With r2SCAN + SOC, we obtain for hole transport in monopotassium phosphate in P-1 (remark: The holes are so heavy that they may hop rather than move in bands, which the calculation assumes) a maximum PF/τ at 300 K of 3.5 ×10¹⁰ W/(m K² s), a maximum PF/τ at 600 K of 3.3 ×10¹⁰ W/(m K² s) and a maximum PF/τ at 900 K of 2.9 ×10¹⁰ W/(m K² s).
Calculations on hole transport in ScYO₂S in P4mm with r2SCAN + SOC yield a maximum PF/τ at 300 K of 34 ×10¹⁰ W/(m K² s), a maximum PF/τ at 600 K of 77 ×10¹⁰ W/(m K² s) and a maximum PF/τ at 900 K of 100 ×10¹⁰ W/(m K² s).
With r2SCAN + SOC, we obtain for holes in SrGa2Se2S2 in Cccm a maximum PF/τ at 300 K of 10 ×10¹⁰ W/(m K² s), a maximum PF/τ at 600 K of 22 ×10¹⁰ W/(m K² s) and a maximum PF/τ at 900 K of 33 ×10¹⁰ W/(m K² s).
With HSE06 + SOC, we obtain for electrons as charge carriers in orthorhombic calcium metaplumbate a maximum PF/τ at 300 K of 2.6 ×10¹⁰ W/(m K² s), a maximum PF/τ at 600 K of 7.4 ×10¹⁰ W/(m K² s) and a maximum PF/τ at 900 K of 13 ×10¹⁰ W/(m K² s).